DFT results

Formula  Case  Functional  Remark  Initial-state Zn 1s binding-energy shift (relative to its element's mean in the defect-free film) [eV]  Initial-state Zn 1s binding-energy shift (relative to the same atom without the defect) [eV]
amorphous gallium-zinc oxide (1:2 Ga:Zn)  Zn atom (bonded to 4 O; 3.91 Å from the defect) at an O vacancy (charge 0; the missing O was bonded to 1 Ga and 3 Zn; nearest metals Zn at 1.4 Å, Ga at 1.7 Å, Zn at 1.9 Å, Zn at 2.4 Å and Zn at 3.4 Å)  r²SCAN  not checked against measurements; a learned potential made the glass; with the core hole its sign may differ  0.16  0.07